DFT results

crystal; symmetry; system; functional; mean atomic volume [Å³/atom]
MgZn; P63/mmc, #194; +2% (0001) biaxial strain; CHGNet 0.3.0 (machine-learned potential); 18.5